Simulation summary

Formula	Space group	Method	Band gap temperature coefficient near 300 K at fixed lattice (r2SCAN phonons) [meV/K]
wurtzite GaN	P63mc	r2SCAN	-0.292
Zn3BeTe4	P-43m	r2SCAN	-0.345